DFT results

Within PET-MAD-S 1.6 (machine-learned potential), V5Al in Cmmm is found to have a compression modulus of 153 GPa.
Within HSE06 hybrid DFT, a (100) film of TaRuRhGe (about 8 Å thick, with Co for the outermost Rh) is found to have a theoretical E$_g$ of 0.00 eV.